Simulation summary

Compound  Symmetry  System  Functional  Result  lab value
Ti2GaN  R-3m  -  r²SCAN  cell parameter a 2.992 angstrom; lattice parameter c 20.01 angstrom; mass per unit volume 5.764 g cm⁻³; mean nearest-neighbour distance 2.254 angstrom; minimum distance from N to its nearest neighbors 2.079 angstrom; longest center-to-vertex distance in the N coordination polyhedron 2.079 angstrom  Ti2GaN (P63/mmc): density 5.75 g/cm³ (theoretical density from lattice parameters)
TiPdAl  P63/mmc  -  r²SCAN  cell parameter a 4.453 angstrom; lattice parameter c 5.313 angstrom; mass per unit volume 6.596 g cm⁻³; mean nearest-neighbour distance 2.600 angstrom; minimum distance from Pd to its nearest neighbors 2.571 angstrom; longest center-to-vertex distance in the Pd coordination polyhedron 2.894 angstrom  -
Cd₅S₃SeTe  R3m, #160  -  r²SCAN  cell parameter a 4.284 angstrom; lattice parameter c 52.59 angstrom; mass per unit volume 5.154 g cm⁻³; mean nearest-neighbour distance 2.590 angstrom  -
carbon (C)  R-3m, #166  uniaxial [0001] strain of +2.4%  r2SCAN+rVV10  cell parameter a 2.456 angstrom; lattice parameter c 21.00 angstrom; mass per unit volume 2.183 g cm⁻³; mean nearest-neighbour distance 1.418 angstrom; minimum distance from C to its nearest neighbors 1.418 angstrom; longest center-to-vertex distance in the C coordination polyhedron 1.418 angstrom  unstrained C (graphite, P63/mmc): density 2.25 g/cm³ (fibre)